r2SCAN run on NaMgI3 in C2/c finished: average volume per atom = 39.7 Å³/atom
PBEsol run on Dy2Ga7Ge5 in P1 finished: average volume per atom = 22.1 Å³/atom